DFT results

crystal; system; theory; remark; adsorption energy before reaction (negative if bound) [eV]; reaction energy (from the separated reactants to the product) [eV]
amorphous SiO2 with 1.4 free OH groups per square nanometre; ligand transfer O* + BF3 → O-BF2* + F*, which hands F to a top Si atom (originally bonded to 4 O), 1.45 nm² cell; HSE06-D3(BJ)//r2SCAN+rVV10; "not checked against measurements; one patch of a glass that a learned potential made; the site is in a strained three-membered ring; the surface is metastable, as it has a lower form"; -0.46; -1.90